crystal; space group; method; in-plane electron effective mass [mₑ]; electron DOS effective mass [mₑ]; 300 K effective density of conduction-band states N_C [cm⁻³]; energy separation to the next conduction band [eV]; effective mass of holes [mₑ]; in-plane hole mass [mₑ]
YbSnBr4; P2/m, No. 10; r²SCAN+rVV10; 0.58; 1.8; 6.1e+19; 0.61; 45; 30
C6H4Ag2AsNO6; P2_1, No. 4; r²SCAN+rVV10; 5.0; 7.5; 5.1e+20; 0.00; 1.7; 1.1